Computed values

With r2SCAN, we obtain for YbRh2SiP in I4mm a Drude plasma energy ħΩ_p of 3.47 eV, a root-mean-square Fermi velocity of 3.59 ×10⁵ m/s, a bulk resistivity × electron mean free path of 15.4 ×10⁻¹⁶ Ω m², a minimum plasma frequency of 3.18 eV, a largest principal value of ωp of 3.98 eV and a ρ × λ (best axis) of 12.2 ×10⁻¹⁶ Ω m².
Calculations on SrBiSb2 in P4/mmm with r²SCAN+rVV10 yield a Sb 5p orbital occupancy per atom of 3.6 and a centroid of the occupied Sb 5p PDOS (EF = 0) of -2.53 eV.
Calculations on PdAsTe4 in P2/m with r²SCAN+rVV10 yield an unscreened Drude plasma energy of 3.45 eV, a smallest eigenvalue of the unscreened plasma frequency tensor of 3.18 eV, a lowest plasmon excitation energy of 17.86 eV, a plasmonic quality factor −ε1/ε2 at 633 nm of 0.05, an αs (opaque sample) of 41 % and a daylight transmittance of a 10 nm film of 20 %.
Calculations on tin(IV) sulfate in P21/c with r2SCAN yield an energy above hull (E_hull) of 0.0 meV atom⁻¹, a cohesive energy per atom of 4.35 eV/atom, a D_calc of 3.55 g/cc and a formation energy with SOC of -1.447 eV/atom. Measurements on Sn(SO4)2 (phase not stated) find a formation enthalpy of -393.4 kcal/mol (single crystal, 298 K).